Formula; Symmetry; Case; Functional; Result
SrMgCuSb2; P3m1; (11-20) surface, 6.7 Å film; DFT (PBEsol); "mean distance to the nearest neighbour 2.735 Å; distance between the film's outermost nuclei 5.152 Å; shortest distance between two atoms 2.570 Å"
B19 MoIr(110); -; slab thickness = 5.9 Å; DFT (PBE); "mean distance to the nearest neighbour 2.571 Å; distance between the film's outermost nuclei 4.463 Å; shortest distance between two atoms 2.518 Å"
NbMoSe4; Pmmn; two-dimensional structure, 2-layer stack; PBE+D3(BJ); "mean distance to the nearest neighbour 2.549 Å; height between the outermost atoms 9.703 Å; mean spacing of the layers 6.295 Å"
W2Mo3; -; (100) slab, ≈13-Å-thick layer, film plane {211} in the underlying cubic frame, outermost Mo exchanged for Nb; DFT (PBEsol); "mean distance to the nearest neighbour 2.661 Å; height between the outermost atoms 11.38 Å; distance from a replaced site to the nearest atom of the rest of the film 2.594 Å"